Calculated properties

Q: What does r2SCAN+rVV10 give for Ta(NMe2)5 adsorbed on aminated monoclinic HfO2(001), with 3.8 bridging NH2 and 3.8 bridging OH per nm² (molecularly adsorbed at 0.95 per nm²) (remark: the surface is metastable, as it has a lower form)?
A: The shortest bond from adsorbate H to surface Hf is 2.69 angstrom, the largest Δd(Ta-N) on adsorption is 0.023 angstrom and the largest Δd(C-H) on adsorption is 0.010 angstrom.